Computed values

At the DD-r2SCAN level, the Cl–Ge complex (ClO–GeAl) in α-Al₂O₃ (charge-state-specific ground-state geometry) (remark: not checked against measurements) shows a relaxation volume of the defect with charge -1, electron chemical potential at the VBM of 25.0 Å³ and a relaxation volume in charge state -1 with the Fermi level at the conduction band minimum of 16.9 Å³.
According to DFT (r2SCAN), S bound to the Si vacancy in TiSi₂ (space group Cmcm) (lowest-energy Si site, S coordinated by 8 Si and 4 Ti) (remark: rough, from a coarse k-mesh) has a trace of the relaxation volume tensor of 2.6 Å³.
At the DD-r2SCAN level, Cl on O's site next to Ta on Zr's site in monoclinic ZrO2 (space group P21/c) (in its lowest form at each charge) (remark: not checked against measurements) shows a relaxation volume of the defect with charge -2, electron chemical potential at the VBM of 10.1 Å³, a relaxation volume in charge state -2 with the Fermi level at the conduction band minimum of 9.5 Å³, a formation energy shift per percent of tensile biaxial (001) strain, q = -2, at E_F = E_V of -390 meV/% and a ∂E_form/∂ε for [100] uniaxial loading with free lateral relaxation, tensile strain positive, charge -2, Fermi energy at the VBM of -160 meV/%.
At the DFT (r2SCAN) level, Hf on Y's site next to Si on Y's site in cubic Y2O3 (space group Ia-3) (in its lowest form at each charge) (remark: not checked against measurements) shows a defect relaxation volume for q = 0 of -10.3 Å³, a min. slope of formation energy vs. (001) biaxial tensile strain across orientational variants of the defect, charge 0 of 21 meV/%, a maximum dE_f/dε over defect orientations for biaxial tensile strain in the (001) plane, charge state 0 of 143 meV/%, a strain derivative of the defect formation energy for uniaxial stress along [110] (tensile strain positive), charge state 0, minimum over defect orientations of -43 meV/% and a strain derivative of the defect formation energy for uniaxial stress along [110] (tensile strain positive), charge state 0, maximum over defect orientations of 131 meV/%.
At the DFT (r2SCAN) level, the Cd–vacancy complex (CdGa–VN) in alpha-GaN (charge-state-specific ground-state geometry) (remark: not checked against measurements) shows a defect relaxation volume for q = 0 of 2.6 Å³, a slope of the defect formation energy versus biaxial strain in the (001) plane (tensile positive) for charge state 0 of -28 meV/%, a strain derivative of the defect formation energy for uniaxial stress along [100] (tensile strain positive), charge state 0, minimum over defect orientations of -30 meV/% and a strain derivative of the defect formation energy for uniaxial stress along [100] (tensile strain positive), charge state 0, maximum over defect orientations of 1 meV/%.
At the hybrid DFT (HSE06) level, Ga on Si's site next to Si on C's site in 4H-SiC (space group P63mc) (in its lowest form at each charge) (remark: not checked against measurements) shows a defect relaxation volume for q = 0 of 18.0 Å³, a slope of the defect formation energy versus biaxial strain in the (001) plane (tensile positive) for charge state 0 of -428 meV/%, a strain derivative of the defect formation energy for uniaxial stress along [100] (tensile strain positive), charge state 0, minimum over defect orientations of -230 meV/% and a strain derivative of the defect formation energy for uniaxial stress along [100] (tensile strain positive), charge state 0, maximum over defect orientations of -139 meV/%.
At the DD-r2SCAN level, the Mg–Ti complex (MgHf–TiHf) in monoclinic HfO₂ (charge-state-specific ground-state geometry) (remark: not checked against measurements) shows a defect relaxation volume for q = 0 of -5.2 Å³, a slope of the defect formation energy versus biaxial strain in the (001) plane (tensile positive) for charge state 0 of 153 meV/% and a dE_f/dε (uniaxial stress ∥ [100], tensile ε > 0, q = 0) of 24 meV/%.
According to hybrid DFT (HSE06), Bi on Ge's site next to interstitial F in diamond-cubic Ge (space group Fd-3m) (in its lowest form at each charge) has a defect relaxation volume for q = 0 of 24.1 Å³, a slope of the defect formation energy versus biaxial strain in the (001) plane (tensile positive) for charge state 0 of -142 meV/%, a strain derivative of the defect formation energy for uniaxial stress along [110] (tensile strain positive), charge state 0, minimum over defect orientations of -74 meV/% and a strain derivative of the defect formation energy for uniaxial stress along [110] (tensile strain positive), charge state 0, maximum over defect orientations of -65 meV/%.
According to DFT (r2SCAN), Be on Ga's site next to interstitial H in β-Ga2O3 (space group C2/m) (in its lowest form at each charge) (remark: not checked against measurements) has a defect relaxation volume for q = 0 of -6.1 Å³, a slope of the defect formation energy versus biaxial strain in the (001) plane (tensile positive) for charge state 0 of 103 meV/% and a dE_f/dε (uniaxial stress ∥ [100], tensile ε > 0, q = 0) of 0 meV/%.
According to DD-r2SCAN, the N–Sn complex (NC–SnC) in cubic diamond (C) (charge-state-specific ground-state geometry) has a defect relaxation volume for q = 0 of 17.9 Å³, a min. slope of formation energy vs. (001) biaxial tensile strain across orientational variants of the defect, charge 0 of -1017 meV/%, a maximum dE_f/dε over defect orientations for biaxial tensile strain in the (001) plane, charge state 0 of -776 meV/%, a strain derivative of the defect formation energy for uniaxial stress along [110] (tensile strain positive), charge state 0, minimum over defect orientations of -584 meV/% and a strain derivative of the defect formation energy for uniaxial stress along [110] (tensile strain positive), charge state 0, maximum over defect orientations of -363 meV/%.
According to DFT (r2SCAN), a Ca interstitial (Caᵢ) in zinc-blende InP (space group F4̄3m) (in the most stable geometry along its diffusion pathway) (remark: a rival form or path lies close; this method missed its lab check) has a relaxation volume of the defect with charge +2, electron chemical potential at the VBM of 30.1 Å³ and a relaxation volume in charge state +2 with the Fermi level at the conduction band minimum of 57.5 Å³.
At the DD-r2SCAN level, the Si–Y complex (SiAl–YAl) in wurtzite AlN (charge-state-specific ground-state geometry) (remark: not checked against measurements) shows a relaxation volume of the defect with charge +1, electron chemical potential at the VBM of 9.0 Å³, a relaxation volume in charge state +1 with the Fermi level at the conduction band minimum of 16.1 Å³, a formation energy shift per percent of tensile biaxial (001) strain, q = +1, at E_F = E_V of -144 meV/%, a rate of change of the formation energy with uniaxial-stress tensile strain along [100], q = +1, Fermi energy at the valence band edge, lowest value over orientations of -75 meV/% and a max. dE_f/dε over orientations (uniaxial stress ∥ [100], tensile ε > 0, q = +1, E_F = E_VBM) of -39 meV/%.